{"formula": "KTe₂Y", "sg": "R-3m, no. 166", "xc": "GW (G0W0 from PBEsol)", "calculated VBM–CBM gap [eV]": 2.23}
{"formula": "O3-CoNaO₂", "xc": "GLLB-SC", "calculated VBM–CBM gap [eV]": 2.48}
{"formula": "L12 Ni3Ge", "sg": "Pm-3m", "case": "+0.8% uniaxial strain along [111]", "xc": "DFT (PBEsol)", "ρ × λ parallel to the c axis [10⁻¹⁶ Ω m²]": 26.64, "E_strain [meV/atom]": 0.674, "uniaxial tensile stress (negative in compression) [GPa]": 2.415}
{"formula": "Pt2Al3", "sg": "P-3m1", "case": "+1% uniaxial strain along [0001]", "xc": "DFT-LDA", "DOS within ~0.2 eV of EF [states/eV per atom]": 0.171}